Simulation summary

When niobium diselenide (P6<sub>3</sub>/mmc) (under biaxial strain of -3% in the (0001) plane, other dimensions fixed) is calculated with GFN1-xTB (tight binding), the electronic DOS in a window of about ±0.4 eV centered on the Fermi energy is 0.944 states/eV per atom, the total energy per atom referenced to zero strain is 14.08 meV per atom and the average in-plane stress (tensile positive) is -4.805 GPa.
We ran r2SCAN+D3(BJ) on Hf<sub>2</sub>Zr<sub>3</sub>Se<sub>4</sub>Te<sub>6</sub> (Cm) (uniaxial strain ∥ [100]: -4.5%) and found that its electronic DOS in a window of about ±0.4 eV centered on the Fermi energy is 0.208 states/eV per atom, its total energy per atom referenced to zero strain is 10.46 meV per atom and its uniaxial tensile stress (negative in compression) is -2.668 GPa.
When SrFeAlSe4 (P4/nbm) is calculated with PBEsol+SOC, the electronic DOS in a window of about ±0.4 eV centered on the Fermi energy is 0.435 states/eV per atom, the largest local magnetic moment (spin contribution) is 3.446 μ_B and the largest single-atom μ<sub>orb</sub> (magnitude) is 0.069 μ_B.
We ran DFT-r2SCAN on MnAu5 (Pmmn) (+2.4% biaxial strain in the (100) plane) and found that its electronic DOS in a window of about ±0.4 eV centered on the Fermi energy is 0.311 states/eV per atom, its spin polarization near the Fermi level is -14.73 % and its largest local magnetic moment (spin contribution) is 4.221 μ_B.
When TiNbCo<sub>2</sub>Cu (Ama2) is calculated with DFT-PBEsol, the electronic DOS in a window of about ±0.4 eV centered on the Fermi energy is 0.863 states/eV per atom.
We ran DFT-r2SCAN on Ru<sub>4</sub>PtNi (Pm) (Amm2 ordered phase) and found that its electronic DOS in a window of about ±0.4 eV centered on the Fermi energy is 1.112 states/eV per atom.
We ran DFT (LDA) on Ge<sub>5</sub>Se<sub>6</sub> (R-3m) (at the lattice parameters of Ge<sub>5</sub>Te<sub>6</sub>) and found that its electronic DOS in a window of about ±0.4 eV centered on the Fermi energy is 0.484 states/eV per atom.
We ran SCAN on CaFe4Sb12 (Im-3) (spins alternating (110) planes) and found that its electronic DOS in a window of about ±0.4 eV centered on the Fermi energy is 0.425 states/eV per atom and its largest local magnetic moment (spin contribution) is 1.035 μ_B.
We ran DFT (LDA) on In<sub>4</sub>CuO<sub>7</sub> (C2/m) and found that its electronic DOS in a window of about ±0.4 eV centered on the Fermi energy is 0.092 states/eV per atom.
We ran DFT-PBEsol on HfTi<sub>7</sub>B<sub>4</sub>N<sub>4</sub> (Cm) and found that its electronic DOS in a window of about ±0.4 eV centered on the Fermi energy is 0.374 states/eV per atom.
We ran DFT-r2SCAN on ZrCo<sub>2</sub>Si<sub>2</sub> (I4/mmm) and found that its electronic DOS in a window of about ±0.4 eV centered on the Fermi energy is 0.485 states/eV per atom.
We ran PBEsol+SOC on MnPt<sub>3</sub>Se<sub>8</sub> (C2/m) and found that its electronic DOS in a window of about ±0.4 eV centered on the Fermi energy is 0.360 states/eV per atom, its largest local magnetic moment (spin contribution) is 3.056 μ_B and its largest single-atom μ<sub>orb</sub> (magnitude) is 0.041 μ_B.
We ran rVV10 on Pd<sub>3</sub>TaTeSe<sub>7</sub> (Pm) and found that its electronic DOS in a window of about ±0.4 eV centered on the Fermi energy is 0.454 states/eV per atom.
When FePtPd<sub>2</sub> (P3m1) (parallel spin alignment) is calculated with MS-B86bl, the electronic DOS in a window of about ±0.4 eV centered on the Fermi energy is 0.911 states/eV per atom, the spin polarization near the Fermi level is -15.44 % and the largest local magnetic moment (spin contribution) is 3.116 μ_B.
When Ge4Si7C (Pm) is calculated with DFT-PBEsol, the electronic DOS in a window of about ±0.4 eV centered on the Fermi energy is 0.092 states/eV per atom.
When W<sub>2</sub>Rh<sub>4</sub>CuNi (P4/nmm) is calculated with BEEF-vdW, the electronic DOS in a window of about ±0.4 eV centered on the Fermi energy is 0.722 states/eV per atom.
When Nb<sub>2</sub>MoReSe<sub>8</sub> (P3m1) (-2% biaxial strain parallel to (0001)) is calculated with rev-vdW-DF2, the electronic DOS in a window of about ±0.4 eV centered on the Fermi energy is 0.558 states/eV per atom.
When Pt<sub>2</sub>P (P4/mmm) is calculated with DFT-PBEsol, the electronic DOS in a window of about ±0.4 eV centered on the Fermi energy is 0.385 states/eV per atom.
When SrMg<sub>2</sub>Ir<sub>4</sub>Si<sub>4</sub> (I-42m) is calculated with DFT-r2SCAN, the electronic DOS in a window of about ±0.4 eV centered on the Fermi energy is 0.369 states/eV per atom.
We ran DFT-r2SCAN on Co3Ni3Al5Ge (Cmm2) (on the lattice of Co3Ru3Al5Ge) and found that its electronic DOS in a window of about ±0.4 eV centered on the Fermi energy is 0.341 states/eV per atom, its spin polarization near the Fermi level is 4.67 % and its largest local magnetic moment (spin contribution) is 0.955 μ_B.
When Mg<sub>2</sub>Ni<sub>10</sub>As<sub>3</sub>P (C2) (+1.5% biaxial strain parallel to (010)) is calculated with HSEsol, the electronic DOS in a window of about ±0.4 eV centered on the Fermi energy is 0.376 states/eV per atom, the total energy per atom referenced to zero strain is 3.562 meV per atom and the average in-plane stress (tensile positive) is 2.946 GPa.
We ran DFT-PBEsol on IrGa2O6 (Pnnm) (-1% uniaxial strain along [100]) and found that its electronic DOS in a window of about ±0.4 eV centered on the Fermi energy is 0.490 states/eV per atom, its total energy per atom referenced to zero strain is 0.383 meV per atom and its uniaxial tensile stress (negative in compression) is -0.819 GPa.
We ran DFT-PBEsol on HfTiZr<sub>2</sub>O<sub>2</sub> (P1) (under 1.5 GPa) and found that its electronic DOS in a window of about ±0.4 eV centered on the Fermi energy is 0.403 states/eV per atom.
We ran DFT-PBEsol on Ti<sub>4</sub>Co<sub>3</sub> (R-3) and found that its electronic DOS in a window of about ±0.4 eV centered on the Fermi energy is 1.168 states/eV per atom, its spin polarization near the Fermi level is 7.22 % and its largest local magnetic moment (spin contribution) is 0.484 μ_B.
When Sc<sub>2</sub>Pt<sub>8</sub>P (P4/mmm) is calculated with N12, the electronic DOS in a window of about ±0.4 eV centered on the Fermi energy is 0.390 states/eV per atom.
When MnPt2Cd (P4/mmm) is calculated with DFT-PBEsol, the electronic DOS in a window of about ±0.4 eV centered on the Fermi energy is 0.622 states/eV per atom and the largest local magnetic moment (spin contribution) is 3.510 μ_B.
When Ga3B3As4Bi2 (P3m1) is calculated with DFT-PBEsol, the electronic DOS in a window of about ±0.4 eV centered on the Fermi energy is 0.224 states/eV per atom.
When CoMn (P4/mmm) is calculated with rMS-RPBEl, the electronic DOS in a window of about ±0.4 eV centered on the Fermi energy is 1.153 states/eV per atom and the largest local magnetic moment (spin contribution) is 2.423 μ_B.
We ran optB88-vdW on LuSe<sub>5</sub> (Cmcm) and found that its electronic DOS in a window of about ±0.4 eV centered on the Fermi energy is 0.505 states/eV per atom.
We ran vdW-DF2 on Mn2Ga2Si (P-3m1) (spins ferromagnetic) and found that its electronic DOS in a window of about ±0.4 eV centered on the Fermi energy is 0.582 states/eV per atom, its spin polarization near the Fermi level is 14.85 % and its largest local magnetic moment (spin contribution) is 1.991 μ_B.
We ran DFT-PBEsol on LiCa<sub>5</sub>Hg<sub>5</sub>Sn (Imm2) and found that its electronic DOS in a window of about ±0.4 eV centered on the Fermi energy is 0.509 states/eV per atom.
When Nb<sub>6</sub>Co<sub>7</sub> μ phase is calculated with DFT-r2SCAN, the electronic DOS in a window of about ±0.4 eV centered on the Fermi energy is 0.997 states/eV per atom, the spin polarization near the Fermi level is -9.62 % and the largest local magnetic moment (spin contribution) is 1.872 μ_B.